compound	symmetry	theory	total-energy difference E − E(ordered Pna21) [meV per atom]
ZnSnN2	Pmc21	PBEsol	0.400